First-principles data

[DFT (r2SCAN)] amorphous InGaZnO4 of low density (5.24 g/cm³), Zn atom (bonded to 4 O at 1.90 to 2.02 Å), defect-free, quenched sample 5 (remark: such values missed their lab check; a learned potential made the glass): electric quadrupole interaction constant C_Q(⁶⁷Zn) = -17.3 MHz, η_Q = 0.50
[r²SCAN ΔSCF on r²SCAN+rVV10 geometries] α-cristobalite SiO₂ (101) with silanol number α_OH = 4.9 nm⁻² (single silanols), C atom (in C6H20GeHfN3O3; bonded to 3 H and N; one of 6 alike) of the adsorbed product of the step Ge-O-H* + Hf(NMe2)4 → Ge-O-Hf(NMe2)3* + HNMe2 (earlier: GeCl4 binds at O-H and loses Cl as HCl, then H2O replaces the grafted group's Cl with OH, releasing HCl (three times)), coverage = 0.61/nm2 (remark: not checked against measurements; the product may have lower forms): C 1s binding energy shift relative to C bonded to 3 H and one N in gas-phase TDMAH = -0.38 eV, ΔBE_initial(C 1s) relative to C bound to 3 H and N in gas-phase TDMAHf = 0.17 eV, final-state contribution to the C 1s binding energy shift relative to C bonded to 3 H and N in gas-phase Hf(NMe2)4 = -0.55 eV